1. rearranged OH-terminated amorphous InGaZnO₄ after adsorption of 6.9 HCl/nm², removal of one surface atom as InCl3(g), 1.16 nm² surface cell: r²SCAN+rVV10 (remark: not checked against measurements; a rebuilt layer, which a real surface needn't reach; an upper bound; one patch of a glass that a learned potential made) removal energy of the most easily removed site found, with surface species providing any ligands 2.83 eV
2. one V atom adsorbed on free-standing monolayer graphene with a pentagon-heptagon grain boundary of tilt angle 21.8°: r²SCAN+rVV10 (remark: not checked against measurements; assumes that the spin changes freely) barrier to cross the sheet from its landing position 4.54 eV
3. Al8 Ca1 Cu4 in I4/mmm, r2SCAN-relaxed structure: r²SCAN + Boltzmann transport with a constant mean free path (remark: this method missed its lab check; the bands' parts of the mean Hall coefficient nearly cancel, so unequal scattering could change even its sign) apparent charge-carrier density from the modulus of the mean Hall constant at 295 K 1.67 ×10²² cm⁻³, Hall mobility per nm of mean free path at 295 K 1.99 cm²/(V s)
4. amorphous 4:2:3 indium-gallium-zinc oxide, O atom (of a hydroxyl; neighbours Zn at 1.94 Å (which has 4 O), In at 2.15 Å (5 O); H at 0.971 Å; 0.97 Å from the defect) at an O vacancy holding two H (charge +2; as one H on metal and a hydroxyl; the missing O was bonded to 1 In, 1 Ga and 2 Zn; nearest metals Ga at 1.8 Å, Zn at 2.1 Å, In at 2.5 Å, Zn at 2.9 Å and Zn at 3.5 Å): HSE06 ΔSCF on r²SCAN geometries (remark: a learned potential made the glass; without the cell's charged background, about 0.2 eV higher per unit of positive charge) O 1s binding energy relative to the average for oxygen in the defect-free film 2.14 eV
5. 4-layer WSe₂ slab in the AbA CaC AcA CaC stacking configuration, anion positions in capital letters, lowest atomic plane first: rev-vdW-DF2 (remark: not checked against measurements) lattice parameter fixed to that of the isolated monolayer 3.299 Å, binding energy per interface between layers 22.86 meV Å⁻², electrostatic potential difference (vacuum above minus vacuum below) 53.3 mV, 2D polarization Pz (+z upward, normal to the layers) 0.472 pC/m
6. D022 Al₃Hf, Al3Ti-type (D0_22) monocrystal with (111) top facet, current flow along [11̄0], zero surface specularity: r²SCAN + a Boltzmann size-effect model (remark: not checked against measurements; its bulk resistivity comes from a calculation that missed its lab check) ρ_film (5 nm, 295 K) 15.8 μΩ-cm, ρ_film (10 nm, 295 K) 12.6 μΩ-cm, ρ_film (20 nm, 295 K) 10.9 μΩ-cm
7. amorphous Si₂N₂O network, reaction Si-O + NH3 → Si-NH2 + H-O of one molecule with one Si-O bond, state: product, site: one bond picked for low ETS, r = 1.63 Å, attacked Si coordination: 3 O + 1 N, leaving O coordination: 2 Si at 122° to the bond: r²SCAN+rVV10 (remark: a learned potential made the glass; the attacked bond doesn't fully break) q_Bader(attacked Si) 3.19 e, atoms-in-molecules (AIM) net charge of the leaving oxygen -1.52 e, Bader charge of the nitrogen from the molecule -1.60 e, Bader charge of the transferred hydrogen 0.67 e
8. the reaction Pt(Cp)* → Pt* + (Cp)* on Si-terminated PtSi(011) (axes b < a < c): rev-vdW-DF2 (remark: this method puts whole depositions too far uphill) reaction energy at infinite separation of the adsorbed species 0.43 eV
9. amorphous In-Ga-Zn oxide (In:Ga:Zn = 2:1:1), Zn atom (bonded to 4 O at 1.91 to 2.01 Å), defect-free, quenched sample 3: r²SCAN with semicore states (remark: such values missed their lab check; a learned potential made the glass) ⁶⁷Zn C_Q -17.5 MHz
10. the gas-phase ion-pair formation e⁻ + Rh(Me-amd)(cod) → Rh(cod)⁺ + Me-amd⁻ + e⁻, Me-amd: N,N'-dimethylacetamidinato, cod: 1,5-cyclooctadiene: ωB97M-V//ωB97X-D3(BJ) (remark: not checked against measurements) thermodynamic threshold energy at 0 K 8.08 eV
11. clean Si₀.₅Ge₀.₅(001)-(2×1) surface, reaction SiH4(g) → SiH3* + H* (dissociative adsorption) at the two atoms of one dimer (bare Si and bare Si), 2.46 nm² surface cell: transition-state theory on HSE06-D3(BJ)//r²SCAN+rVV10 (remark: r2SCAN+rVV10 missed its lab check on barriers; one random arrangement of the alloy) log10 of the number of barrier crossings per second per free site from the gas at 1 Torr, 400 °C 3.6, log10 of the number of barrier crossings per second per free site from the gas at 1 Torr, 600 °C 3.5, log10 of the number of barrier crossings per second per free site from the gas at 1 Torr, 800 °C 3.5, log10 of the number of barrier crossings per second per free site from the gas at 1 Torr, 1000 °C 3.5, log10[k(400 °C)/s⁻¹], starting from the adsorbed state 8.9, log10[k(600 °C)/s⁻¹], starting from the adsorbed state 9.7
12. amorphous 1:3:2 indium-gallium-zinc oxide, H atom (of a hydroxyl; nearest O at 0.974 and 2.01 Å; its O has Zn at 2.07 Å (which has 4 O), In at 2.12 Å (5 O)) at interstitial H (charge +1; as a hydroxyl; nearest metals Zn at 2.4 Å, Zn at 2.5 Å, In at 2.6 Å, Ga at 2.6 Å and In at 2.7 Å): HSE06 on r²SCAN geometries (remark: such values missed their lab check, which had only other elements; a learned potential made the glass) ²H QCC (C_Q) 0.268 MHz, EFG tensor asymmetry 0.03